DFT results

| formula | functional | remark | result |
|---|---|---|---|
| single Re atom on freestanding monolayer 1H-TaS2 with a V_Ta defect | r2SCAN+rVV10 on rev-vdW-DF2 geometries | this method missed its lab check; noisy, as this method makes the sheet falsely magnetic | energy relative to an adatom on the pristine sheet (at its deepest site) -7.28 eV |
| one Re atom on free-standing monolayer 1H-MoS2 with two neighbouring S vacancies in the upper face | HSE06+rVV10 on r2SCAN+rVV10 geometries | the same calculation in r2SCAN+rVV10 missed its lab check | energy relative to an adatom on the pristine sheet (at the transition state for passing through) -0.15 eV |
| Re single atom on freestanding graphene with a one-hexagon pore whose 6 edge atoms are singly passivated by F | rev-vdW-DF2 on r2SCAN+rVV10 geometries | the same calculation in r2SCAN+rVV10 missed its lab check | energy relative to an adatom on the pristine sheet (at the transition state for passing through) 0.49 eV |
| one Re atom on free-standing monolayer h-BN with a four-atom hole (one B and its three neighbours) | HSE06+rVV10 on r2SCAN+rVV10 geometries | the same calculation in r2SCAN+rVV10 missed its lab check; the path didn't fully converge | energy relative to an adatom on the pristine sheet (at the transition state for passing through) -3.47 eV |
| single Re atom on freestanding monolayer 1H-WS2 with a V_W defect | HSE06+rVV10 on r2SCAN+rVV10 geometries | the same calculation in r2SCAN+rVV10 missed its lab check | energy relative to an adatom on the pristine sheet (at its deepest site) -12.39 eV |